{"compound": "SnAl7Cu4Ni2", "space_group": "Pm", "method": "mBEEF", "average DOS within approximately ±0.4 eV of the Fermi level [states/eV per atom]": 0.283}
{"compound": "GeSe2", "space_group": "Pbcn", "method": "MS1", "average DOS within approximately ±0.4 eV of the Fermi level [states/eV per atom]": 0.102}
{"compound": "NbMo3Se6Te2", "space_group": "P3m1", "method": "mBEEF", "average DOS within approximately ±0.4 eV of the Fermi level [states/eV per atom]": 0.282}
{"compound": "MgHfPtZn", "space_group": "F-43m", "method": "TM", "average DOS within approximately ±0.4 eV of the Fermi level [states/eV per atom]": 0.395}
{"compound": "Mo3HfSe2Te6", "space_group": "P3m1", "method": "DFT (LDA)", "average DOS within approximately ±0.4 eV of the Fermi level [states/eV per atom]": 0.265}
{"compound": "CoCN2", "space_group": "P63/mmc", "method": "DFT-PBEsol", "average DOS within approximately ±0.4 eV of the Fermi level [states/eV per atom]": 0.401}
{"compound": "Ge5Si7C4", "space_group": "Pm", "system": "under 10 GPa", "method": "DFT-PBEsol", "average DOS within approximately ±0.4 eV of the Fermi level [states/eV per atom]": 0.121}
{"compound": "ZrHf5Sc2N8", "space_group": "I4/mmm", "method": "rSCAN", "average DOS within approximately ±0.4 eV of the Fermi level [states/eV per atom]": 0.277}
{"compound": "ZnMgRu2Cr", "space_group": "Pmmn", "method": "MS-B86bl", "average DOS within approximately ±0.4 eV of the Fermi level [states/eV per atom]": 0.674}
{"compound": "In2Bi2AgAu3", "space_group": "Pmm2", "method": "DFT-PBEsol", "average DOS within approximately ±0.4 eV of the Fermi level [states/eV per atom]": 0.388, "energy relative to the Pmmm ordering [meV per atom]": -34.22}
{"compound": "ScLuTe2", "space_group": "P-3m1", "method": "rMS-RPBEl", "remark": "doubtful: the cell isn't fully relaxed", "average DOS within approximately ±0.4 eV of the Fermi level [states/eV per atom]": 0.529}
{"compound": "Zr3Ni4Ge4", "space_group": "Immm", "system": "+2.4% biaxial strain in the (001) plane", "method": "DFT (r2SCAN)", "average DOS within approximately ±0.4 eV of the Fermi level [states/eV per atom]": 0.409, "energy difference ΔE with respect to the unstrained lattice [meV per atom]": 16.55, "average in-plane normal stress (+ tensile, − compressive) [GPa]": 7.327}